Q: What does r²SCAN give for Ru3GaGe2 (P4/mmm)?
A: The per-atom electron population of the occupied Ge(4s) states is 1.2, the E_F-referenced center of mass of the occupied Ge 4s partial DOS is -9.80 eV, the per-atom electron population of the occupied Ge(4p) states is 2.5 and the E_F-referenced center of mass of the occupied Ge 4p partial DOS is -4.69 eV.